We ran HSE06 + spin-orbit coupling on electrons in BaBeSiO4 in Cm and found that its Seebeck coefficient at 600 K (doping 1e+18 per cm³) is -493 μV/K, its Seebeck coefficient at 600 K (doping 1e+19 per cm³) is -297 μV/K and its Seebeck coefficient at 600 K (doping 1e+20 per cm³) is -123 μV/K.

We ran r2SCAN + spin-orbit coupling on electrons in the conduction band of MgZnS₂ in P-4m2 and found that its Seebeck coefficient at 600 K (doping 1e+18 per cm³) is -401 μV/K, its Seebeck coefficient at 600 K (doping 1e+19 per cm³) is -211 μV/K and its Seebeck coefficient at 600 K (doping 1e+20 per cm³) is -70 μV/K.

When holes in Li2PtH2 in Immm is calculated with r2SCAN + spin-orbit coupling (remark: The undoped crystal's own electrons and holes change the coefficient by 10 μV/K or more up to 10²¹ per cm³ at 300 K, up to 10²¹ at 600 K and up to 10²¹ at 900 K, and the second set's often at heavier doping and lower temperature too. Those values hang on the overlap, and on giving electrons and holes the same relaxation time. r2SCAN can close a real gap. HSE06 gives these bands no gap), the Seebeck coefficient at 600 K (doping 1e+18 per cm³) is 12 μV/K, the Seebeck coefficient at 600 K (doping 1e+19 per cm³) is 11 μV/K, the Seebeck coefficient at 600 K (doping 1e+20 per cm³) is 11 μV/K and the Seebeck coefficient at 600 K (doping 1e+21 per cm³) is 5 μV/K.

We ran HSE06 + spin-orbit coupling on p-type carriers in AgNb(PO₄)₂ in C2/m (remark: The holes are so heavy that they may hop rather than move in bands, which the calculation assumes) and found that its Seebeck coefficient at 600 K (doping 1e+18 per cm³) is 810 μV/K, its Seebeck coefficient at 600 K (doping 1e+19 per cm³) is 612 μV/K, its Seebeck coefficient at 600 K (doping 1e+20 per cm³) is 413 μV/K and its Seebeck coefficient at 600 K (doping 1e+21 per cm³) is 210 μV/K.